First-principles data

DD-PBE0 on HSE06 geometries predicts that Mg on In's site next to Zr on In's site in bixbyite In2O3 (Ia-3) (charge +1, spin 1/2, on the In site with 6 O at a mean 2.18 Å and the In site with 6 O at a mean 2.19 Å, about C1 symmetry, nucleus: In with 5 O at 2.09 to 2.19 Å, 2.58 Å from the atom with the most spin) (remark: the isotropic part lacks core polarization) has a Fermi contact hyperfine parameter a of ¹¹⁵In of -211 MHz and an anisotropic ¹¹⁵In hyperfine interaction constant b (A∥ = a + 2b) of 1.67 MHz. HSE06 predicts that P on In's site next to P on In's site in zinc-blende InP (F-43m) (charge -1, spin 1/2, about C1 symmetry, nucleus: In with 4 P at 2.55 to 2.58 Å, 3.83 Å from the atom with the most spin) (remark: this charge is never the stable one; the isotropic part lacks core polarization) has a Fermi contact hyperfine parameter a of ¹¹⁵In of 182 MHz and an anisotropic ¹¹⁵In hyperfine interaction constant b (A∥ = a + 2b) of 5.86 MHz.